Simulation summary

At the r²SCAN level, a Zn atom (bonded to 4 O; 2.96 Å from the defect) at interstitial H (charge -1; as H on metal; nearest metals Zn at 1.7 Å, Zn at 1.8 Å, Zn at 2.9 Å, Zn at 3.0 Å and Ga at 3.1 Å) in amorphous gallium-zinc oxide (1:5 Ga:Zn) (remark: not checked against measurements; a learned potential made the glass; usually not the lowest form at this charge; without the cell's charged background, about 0.2 eV higher per unit of positive charge; with the core hole its sign may differ) shows an initial-state Zn 1s core-level shift (CLS) from the mean Zn binding energy in the defect-free film of -0.01 eV and a Zn 1s binding energy shift without final-state effects, relative to the same atom in the absence of the defect of -0.17 eV.